Calculated properties

Ti6HfAl (#187) was studied in PET-MAD-S 1.6 (machine-learned potential), where its bulk modulus B equals 103 GPa.

Within HSE06, Cs2Zn2SnTe4 (#12) is found to have a bulk modulus B of 21 GPa.

Within PBEsol, CuSbTe (#62) is found to have a bulk modulus B of 53 GPa.

Within PBEsol, Sc2MnNbO7 (#8) is found to have a bulk modulus B of 118 GPa.

Within PET-OMat-S (machine-learned potential), Nb2TaMo3 (P4mm) is found to have a bulk modulus B of 214 GPa.

Within PBEsol, Hg5S2SeTe2 (#160) is found to have a bulk modulus B of 48 GPa.

Within PBEsol, AgSbS (Pnma) is found to have a bulk modulus B of 50 GPa.

strontium yttrium niobate (#12) was studied in MACE-MPA-0+D3(BJ) (machine-learned potential), where its bulk modulus B equals 135 GPa.